First-principles data

DFT (r2SCAN) gives Er3Cu3AlSi2 (space group Cmc2_1) a shear modulus μ of 63 GPa and a Young's modulus E of 155 GPa.

r²SCAN+rVV10 gives a (11-20)-oriented surface of La3AsSe3 (space group R3c) a specific surface energy of 0.96 J m-2.

r²SCAN+rVV10 gives Ta5S (space group P4/nmm) an atomic volume of 17.4 Å3/atom.

DFT (r2SCAN) predicts that a (1-10)-oriented surface of Y4Pt9Al24 (space group P-1) has a specific surface energy of 1.67 J m-2.

r²SCAN+rVV10 gives LaSnAsO (space group P-3m1) a K_0 of 67 GPa.

DFT (r2SCAN) gives CoAlO3 (space group P2_1/c) an atomic volume of 8.5 Å3/atom.

r²SCAN+rVV10 predicts that NdSiC6 (space group P6/mmm) has an atomic volume of 11.8 Å3/atom.

r²SCAN+rVV10 gives Sc3IrS6 (space group Fdd2) a crystal density of 4.34 g/cm³, an energy above the convex hull of competing phases of 79 meV atom⁻¹ and a crystal binding energy relative to isolated atoms of 5.58 eV per atom.

rev-vdW-DF2 gives AgGa6Br6Cl5 (space group P1) a net spin moment of 0.00 μB per atom.

r²SCAN+rVV10 gives FeSb8(BF4)7F36 (space group Pm) a shear modulus μ of 7 GPa and a Young's modulus E of 19 GPa.

DFT (r2SCAN) predicts that CaYMgTaO6 (space group Pc) (remark: without LO-TO splitting) has a top zone-centre optical mode of 773 cm⁻¹.

DFT (r2SCAN) gives Sc2Hf14Ga5C10Br (space group P-6m2) a shear modulus μ of 114 GPa and a Young's modulus E of 275 GPa.